Within r2SCAN+rVV10, the 121Sb Mössbauer spectrum of SbPO₂Cl₆ in P2₁/c is found to have a Sb IS vs. InSb of 5.58 mm/s, a quadrupole coupling eQV_zz at the Sb site of 5.22 mm/s, an EFG V_zz (Sb) of -11.9 ×10²¹ V/m² and a Sb-site field-gradient asymmetry parameter of 0.42.

Within DFT (r2SCAN), the 121Sb Mössbauer spectrum of Sr2Au4Ge3Sb in P-4m2 is found to have a Sb IS vs. InSb of -1.19 mm/s, a quadrupole coupling eQV_zz at the Sb site of 4.31 mm/s, an EFG V_zz (Sb) of -9.82 ×10²¹ V/m² and a Sb-site field-gradient asymmetry parameter of 0.00.

The 121Sb Mössbauer spectrum of Na3Bi2SbTe6 in C2/m was studied in r2SCAN+rVV10, where its Sb IS vs. InSb equals -7.25 mm/s, its quadrupole coupling eQV_zz at the Sb site equals -0.59 mm/s, its EFG V_zz (Sb) equals 1.34 ×10²¹ V/m² and its Sb-site field-gradient asymmetry parameter equals 0.21.

Within r2SCAN+rVV10, the 121Sb Mössbauer spectrum of HfSrSb₂ in R3̄m is found to have a Sb IS vs. InSb of 1.30 mm/s, a quadrupole coupling eQV_zz at the Sb site of 1.37 mm/s, an EFG V_zz (Sb) of -3.13 ×10²¹ V/m² and a Sb-site field-gradient asymmetry parameter of 0.00.

Within r2SCAN+rVV10, the 121Sb Mössbauer spectrum of In₂SbTe in P4/mmm is found to have a Sb IS vs. InSb of -0.81 mm/s and a quadrupole coupling eQV_zz at the Sb site of -0.68 mm/s.

The 121Sb Mössbauer spectrum of ZnPd₅Sb in P4/mmm was studied in DFT (r2SCAN), where its Sb IS vs. InSb equals 1.76 mm/s, its quadrupole coupling eQV_zz at the Sb site equals 2.69 mm/s, its EFG V_zz (Sb) equals -6.13 ×10²¹ V/m² and its Sb-site field-gradient asymmetry parameter equals 0.00.

Within DFT (r2SCAN), the 121Sb Mössbauer spectrum of Sc2InSb in I-4m2 is found to have a Sb IS vs. InSb of 0.73 mm/s, a quadrupole coupling eQV_zz at the Sb site of -9.77 mm/s, an EFG V_zz (Sb) of 22.3 ×10²¹ V/m² and a Sb-site field-gradient asymmetry parameter of 0.00.

The 121Sb Mössbauer spectrum of LaK₂SbTe₄ in P2/m was studied in r2SCAN+rVV10, where its Sb IS vs. InSb equals -7.21 mm/s, its quadrupole coupling eQV_zz at the Sb site equals 1.12 mm/s, its EFG V_zz (Sb) equals 2.56 ×10²¹ V/m² and its Sb-site field-gradient asymmetry parameter equals 0.98.

Within r2SCAN+rVV10, the 121Sb Mössbauer spectrum of NpNa₃Sb₃Se₈ in R3̄m is found to have a Sb IS vs. InSb of -8.29 mm/s, a quadrupole coupling eQV_zz at the Sb site of 1.10 mm/s, an EFG V_zz (Sb) of -2.50 ×10²¹ V/m² and a Sb-site field-gradient asymmetry parameter of 0.54.

Within DFT (r2SCAN), the 121Sb Mössbauer spectrum of MnNiSbO₆ in P3̄1c is found to have a Sb IS vs. InSb of 7.65 mm/s, a quadrupole coupling eQV_zz at the Sb site of -2.78 mm/s, an EFG V_zz (Sb) of 6.34 ×10²¹ V/m² and a Sb-site field-gradient asymmetry parameter of 0.00.

The 121Sb Mössbauer spectrum of Cu₃Gd₃Sb₄ in I4̄3d was studied in DFT (r2SCAN), where its Sb IS vs. InSb equals 1.17 mm/s, its quadrupole coupling eQV_zz at the Sb site equals 7.32 mm/s, its EFG V_zz (Sb) equals -16.7 ×10²¹ V/m² and its Sb-site field-gradient asymmetry parameter equals 0.01.

The 121Sb Mössbauer spectrum of Ti3C2Sb in P63/mmc was studied in DFT (r2SCAN), where its Sb IS vs. InSb equals -0.19 mm/s, its quadrupole coupling eQV_zz at the Sb site equals 11.67 mm/s, its EFG V_zz (Sb) equals -26.6 ×10²¹ V/m² and its Sb-site field-gradient asymmetry parameter equals 0.00.